Computed values

Crystal	Case	Method	Remark	Result
polar Pca2₁ phase of Hf₀.₅Zr₀.₅O₂ with 6.25 cat.% Gd and compensating vacancies on 1.56% of O sites	film orientation (001), 0% biaxial strain, Hf₁₅Zr₁₅Gd₂O₆₃ simulation cell, one quasi-random structure	r2SCAN meta-GGA	not checked against measurements	average low-frequency dielectric constant at constant strain 23.8; εzz^S (static, z along the film normal) 25.6; direction-averaged optical permittivity 4.81; static dielectric constant along the long a axis at fixed strain 20.5; εb at fixed strain (static) 25.3; polar-axis (c) static dielectric constant, strain-clamped 25.6
hafnium-alloyed rutile TiO₂ containing 1 Hf in place of Ti per 8 formula units	single-domain (110)-oriented film, pseudomorphic on MoO₂, Cm symmetry, axes of the ideal rutile cell with a ≤ b, at 0 K and constant strain	DFT-LDA	the same calculation in r2SCAN+rVV10 missed its lab check; for one orientation of the dopants; the cell is polar, so this may be a frozen ferroelectric's response; undoped rutile TiO2 comes out much too soft	Tr(ε_static)/3 58.7; static out-of-plane permittivity 67.3; εa(0) 49.9; b-axis static k value 49.9; zero-frequency relative permittivity for E ∥ c 76.5
m-ZrO₂ (space group P21/c) with substitutional La at 3.12% of cation sites and Cl at 1.56% of anion sites	cell and ions relaxed to zero stress, single Zr₃₁LaO₆₃Cl SQS cell	r²SCAN+rVV10	-	average low-frequency dielectric constant at constant strain 20.6; minimum principal static dielectric constant (clamped, constant strain) 17.0; ε2^S (static, ε1^S ≤ ε2^S ≤ ε3^S, principal values) 21.3; highest principal static relative permittivity at constant strain 23.4
monoclinic ZrO₂ (P21/c)	lattice-matched to the polar phase's (011) plane under -1% biaxial strain, in its own preferred orientation by energy	DFT-LDA	not checked against measurements	average low-frequency dielectric constant at constant strain 22.2; static permittivity normal to the film (at fixed strain, with its long axis at about 45° to the film's normal, its twofold axis in the film's plane and the normal within its acute angle) 20.0; direction-averaged optical permittivity 5.29; minimum principal static dielectric constant (clamped, constant strain) 17.0; ε2^S (static, ε1^S ≤ ε2^S ≤ ε3^S, principal values) 23.0; highest principal static relative permittivity at constant strain 26.4
tetragonal (P42/nmc) Hf0.5Zr0.5O2	clamped to the polar phase's (111) plane at +1% biaxial strain, in its own lowest orientation, one quasi-random Hf16Zr16O64 cell	DFT-LDA	the same calculation in r2SCAN+rVV10 missed its lab check; functionals disagree widely	average low-frequency dielectric constant at constant strain 51.6; static ε^S33 in the film frame, fourfold axis at ~55° to the film normal 39.2; minimum principal static dielectric constant (clamped, constant strain) 18.7; ε2^S (static, ε1^S ≤ ε2^S ≤ ε3^S, principal values) 54.3; highest principal static relative permittivity at constant strain 81.8
perovskite-type CaHfO₃	film with 0% equibiaxial strain in the (110) plane, P1̄ symmetry, axes apc ≤ bpc, monodomain, cell fully clamped, 0 K	DFT-LDA	not checked against measurements	Tr(ε_static)/3 30.7; static out-of-plane permittivity 35.0; εa(0) 43.4; b-axis static k value 24.5; zero-frequency relative permittivity for E ∥ c 24.1
polar Pca2₁ phase of Hf₀.₅Zr₀.₅O₂ with 6.25 cat.% Ni and compensating vacancies on 3.12% of O sites	cell and ions relaxed to zero stress, single Hf₁₅Zr₁₅Ni₂O₆₂ SQS cell	r2SCAN meta-GGA	-	average low-frequency dielectric constant at constant strain 23.4; static dielectric constant along the long a axis at fixed strain 20.1; εb at fixed strain (static) 24.3; polar-axis (c) static dielectric constant, strain-clamped 25.9
rutile TiO2 with 2 Al for Ti and 1 O vacancy in 16 formula units	one quasi-random cell, stress-free, space group Cm, the ideal rutile cell's axes a ≤ b, single domain at 0 K and fixed strain	DFT (PBEsol)	the same calculation in r2SCAN+rVV10 missed its lab check; the cell is polar, so this may be a frozen ferroelectric's response; undoped rutile TiO2 comes out much too soft	Tr(ε_static)/3 172; εa(0) 134; b-axis static k value 134; zero-frequency relative permittivity for E ∥ c 247
(Ga + Ta)-doped rutile TiO₂ (8-f.u. cell, Ti sites substituted with 3 Ga and 3 Ta)	one quasi-random cell, stress-free, space group Imm2, the ideal rutile cell's axes a ≤ b, single domain at 0 K and fixed strain	DFT-LDA	the same calculation in r2SCAN+rVV10 missed its lab check; undoped rutile TiO2 comes out much too soft	Tr(ε_static)/3 44.4; εa(0) 51.1; b-axis static k value 51.1; zero-frequency relative permittivity for E ∥ c 31.1
monoclinic (P21/c) ZrO2 with Y on 12.5% of the cation sites and compensating vacancies on 3.12% of the O sites, with the dopants filling adjacent cation planes in turn, normal to the polar phase's c axis	stress-free, Zr28Y4O62 cell	HSE06 hybrid DFT	-	average low-frequency dielectric constant at constant strain 18.6; direction-averaged optical permittivity 4.35; minimum principal static dielectric constant (clamped, constant strain) 16.0; ε2^S (static, ε1^S ≤ ε2^S ≤ ε3^S, principal values) 19.2; highest principal static relative permittivity at constant strain 20.7
polar Pca2₁ phase of HfO₂ with 6.25 cat.% Pb and compensating vacancies on 3.12% of O sites	cell and ions relaxed to zero stress, single Hf₃₀Pb₂O₆₂ SQS cell	HSE06 hybrid DFT	-	average low-frequency dielectric constant at constant strain 22.0; static dielectric constant along the long a axis at fixed strain 20.3; εb at fixed strain (static) 22.4; polar-axis (c) static dielectric constant, strain-clamped 23.3
polar orthorhombic (Pca21) Hf₀.₅Zr₀.₅O₂ with Ge on 6.25% of the cation sites	film orientation (001), +2% biaxial strain, Hf₁₅Zr₁₅Ge₂O₆₄ simulation cell, one quasi-random structure	DFT-LDA	not checked against measurements	average low-frequency dielectric constant at constant strain 26.4; εzz^S (static, z along the film normal) 27.4; direction-averaged optical permittivity 5.27; static dielectric constant along the long a axis at fixed strain 20.7; εb at fixed strain (static) 31.1; polar-axis (c) static dielectric constant, strain-clamped 27.4
Y–Ti co-doped polar o-phase HfO₂ (Pca2_1) with Y on 6.25% and Ti on 3.12% of cation sites, compensated by vacancies on 1.56% of O sites	cell and ions relaxed to zero stress, single Hf₂₉Y₂TiO₆₃ SQS cell	r²SCAN+rVV10	-	average low-frequency dielectric constant at constant strain 22.0; static dielectric constant along the long a axis at fixed strain 19.1; εb at fixed strain (static) 23.0; polar-axis (c) static dielectric constant, strain-clamped 24.0
tetragonal P42/nmc phase of ZrO₂ with Y on 6.25% of the cation sublattice, 1.56% of O sites vacant for charge compensation and a further 1.56% vacant without compensation	cell and ions relaxed to zero stress, single Zr₃₀Y₂O₆₂ SQS cell	HSE06 hybrid DFT	the same calculation in r2SCAN+rVV10 missed its lab check	average low-frequency dielectric constant at constant strain 40.7; minimum principal static dielectric constant (clamped, constant strain) 21.8; ε2^S (static, ε1^S ≤ ε2^S ≤ ε3^S, principal values) 48.2; highest principal static relative permittivity at constant strain 52.1
silicon-alloyed rutile TiO₂ containing 1 Si in place of Ti per 8 formula units	monodomain epitaxial (001) film, misfit strain 0%, C2/m symmetry, a ≤ b in the ideal rutile setting, at 0 K and constant strain	DFT-LDA	the same calculation in r2SCAN+rVV10 missed its lab check; undoped rutile TiO2 comes out much too soft	Tr(ε_static)/3 94.6; static out-of-plane permittivity 123; εa(0) 80.6; b-axis static k value 80.6; zero-frequency relative permittivity for E ∥ c 123
Lu-Nb co-doped m-ZrO₂ (P21/c), 6.25 cat% Lu and 6.25 cat% Nb	cell and ions relaxed to zero stress, single Zr₂₈Lu₂Nb₂O₆₄ SQS cell	HSE06 hybrid DFT	-	average low-frequency dielectric constant at constant strain 20.0; minimum principal static dielectric constant (clamped, constant strain) 16.5; ε2^S (static, ε1^S ≤ ε2^S ≤ ε3^S, principal values) 20.9; highest principal static relative permittivity at constant strain 22.7